{"compound": "a bilayer of α-In2Se3 (fourfold side down) on α-In2Se3 (fourfold side up) midway between AcBbA BcCaB and AcBbA CaAbC stacking", "system": "under a vertical pressure of 0.5 GPa, sites lettered from the bottom, anions in capitals", "method": "optB86b-vdW", "remark": "not checked against measurements; a layer's own planes slip at some shifts, so it may keep its form only by symmetry; sensitive to the choice of valence shells", "energy (enthalpy) relative to AcBbA BcCaB stacking [meV per unit cell]": 27.01, "interlayer separation measured between the facing planes of atoms [angstrom]": 3.071}